Calculated properties

Crystal & Space group & Case & Method & Remark & Result \\
\hline
amorphous O$_{0.5714}$In$_{0.1429}$Ga$_{0.1429}$Zn$_{0.1429}$ & - & copper-for-indium substitution, averaged over sites & DFT-HSE06 & this method failed its lab check; a learned potential made the glass & transition level above valence band (0/-1) 1.12 eV; transition level below conduction band (0/-1) 1.57 eV \\
C$_{18}$H$_{10}$O$_{3}$S$_{3}$ & P-1, no. 2 & - & r2SCAN+rVV10 shifted to the HSE06 gap & - & direct absorption at 589 nm 8.4 per μm \\
TaS$_{5}$ & P2$_{1}$/m, no. 11 & holes & r2SCAN with spin–orbit coupling & The undoped crystal's own electrons and holes change the coefficient by 10 μV/K or more up to 10²¹ per cm³ at 300 K, up to 10²¹ at 600 K and up to 10²¹ at 900 K, and the second set's often at heavier doping and lower temperature too. Those values, of which some even have their sign reversed, hang on the overlap, and on giving electrons and holes the same relaxation time. r2SCAN can close a real gap. HSE06 gives these bands no gap & Seebeck coefficient at 300 K (doping 1e+20 per cm³) -7 μV/K \\
BaAu2 & I41/amd & - & DFT-r2SCAN & - & field gradient Vzz (Au) 32.6 ×10²¹ V/m²; field gradient's asymmetry (Au) 0.43 \\
AuGe & Fddd, no. 70 & 197Au Mössbauer spectrum & DFT-r2SCAN & - & quadrupole splitting (Au) 0.99 mm/s; field gradient Vzz (Au) 9.35 ×10²¹ V/m²; field gradient's asymmetry (Au) 0.10 \\
Sr$_{2}$CaPdPt$_{6}$B$_{2}$ & R-3m, no. 166 & - & DFT-r2SCAN & - & field gradient Vzz (Pt) -21.5 ×10²¹ V/m²; field gradient's asymmetry (Pt) 0.41; field gradient Vzz (B) -0.29 ×10²¹ V/m²; quadrupole coupling size (B) 0.285 MHz; highest NQR line (B) 0.142 MHz \\
Ni$_{5}$Zn & Pmmn, no. 59 & - & r2SCAN with spin–orbit coupling & - & magnetic anisotropy constant 0.11 MJ/m³; magnetic anisotropy energy 0.0090 meV per magnetic atom \\
CuAlxB1−xSe2 (x = 0.893) & I-42d & substitutionally disordered alloy & DFT-HSE06 & - & calculated gap bowing 0.79 eV \\
Pnma NiSi(001)/P-3m1 CaMg$_{2}$Bi$_{2}$(10-11) & - & - & r2SCAN+rVV10 with HSE06 band edges & this method failed a lab check: a barrier's change between two metals on one substrate & hole barrier -0.08 eV \\
Pd(111) on top of β-NaFeO2-structured LiGaO$_{2}$(100) & - & - & r2SCAN+rVV10 & this method failed a lab check: a work of adhesion's change between two substrates & work of separation 1.17 J/m²; work of adhesion (at most twice the metal's surface energy) 1.17 J/m²; contact angle 112 degrees \\
Cr6RuRh5 & Immm & - & DFT-r2SCAN & - & energy above hull 42 meV/atom \\
Fd-3m C(100) on I4mm Pb2ZrTiO6(110) [perovskite (100)] & - & - & r2SCAN+rVV10 with HSE06 band edges & - & valence offset (film less substrate) 1.15 eV; conduction offset (film less substrate) 3.35 eV \\
ScMnGa4 & Pmma & - & DFT-r2SCAN & - & field gradient Vzz (Sc) 0.15 ×10²¹ V/m²; field gradient's asymmetry (Sc) 0.03; quadrupole coupling size (Sc) 0.800 MHz; highest NQR line (Sc) 0.171 MHz; field gradient Vzz (Mn) 2.08 ×10²¹ V/m²; field gradient's asymmetry (Mn) 0.75 \\
FeRh5Ga2 & I4/mmm & - & r2SCAN with spin–orbit coupling & - & magnetic anisotropy constant 1.13 MJ/m³; magnetic anisotropy energy 0.76 meV per magnetic atom; magnetic anisotropy field 5.7 T; magnetic hardness parameter 2.38; bound on the energy product 50 kJ/m³ \\
Sr2Ca & Cm & - & DFT-r2SCAN & - & net moment 0.0 μB/atom \\
AgOs2F12 & P-1 & 189Os Mössbauer spectrum & r2SCAN+rVV10 & - & quadrupole coupling (Os) -4.56 mm/s; field gradient Vzz (Os) -6.40 ×10²¹ V/m²; field gradient's asymmetry (Os) 0.76 \\
BaSeO4 & I41/a & at 300 K & DFT-r2SCAN & - & lattice thermal conductivity within one 100 nm grain (a) 1.5 W/(m K); lattice thermal conductivity within one 100 nm grain (b) 1.5 W/(m K); lattice thermal conductivity within one 100 nm grain (c) 1.2 W/(m K) \\
Pb2UCl8 (lead uranium chloride) & C2/m & - & r2SCAN+rVV10 & - & electrons per atom (filled shells, Cl 3p) 5.4; band centre from the valence band top (filled shells, Cl 3p) -3.06 eV \\
Mg$_{2}$IrAu & P4/mmm, no. 123 & 197Au Mössbauer spectrum & DFT-r2SCAN & - & quadrupole splitting (Au) -2.59 mm/s; field gradient Vzz (Au) -24.4 ×10²¹ V/m²; field gradient's asymmetry (Au) 0.00 \\
Pt3ZnB (platinum zinc boride) & R-3m & - & DFT-r2SCAN & - & field gradient Vzz (Pt) -14.5 ×10²¹ V/m²; field gradient's asymmetry (Pt) 0.36 \\
La$_{2}$AuO$_{4}$ & I4/mmm, no. 139 & 197Au Mössbauer spectrum & DFT-r2SCAN & - & quadrupole splitting (Au) 3.50 mm/s; field gradient Vzz (Au) 33.0 ×10²¹ V/m²; field gradient's asymmetry (Au) 0.00 \\
KNa$_{2}$HgF$_{8}$ & P2/m, no. 10 & - & DFT-r2SCAN & - & net moment 0.0 μB/atom \\
MnPd$_{5}$P & P4/mmm, no. 123 & - & r2SCAN with spin–orbit coupling & - & magnetic anisotropy energy -0.061 meV per magnetic atom \\
Ba2LaAlS5 & Cmc21 & - & r2SCAN+rVV10 & - & rms displacement at 298 K (Ba, a) 0.089 Å; rms displacement at 298 K (Ba, b) 0.116 Å; rms displacement at 298 K (Ba, c) 0.106 Å; rms displacement at 298 K (La, a) 0.079 Å; rms displacement at 298 K (La, b) 0.104 Å; rms displacement at 298 K (La, c) 0.103 Å \\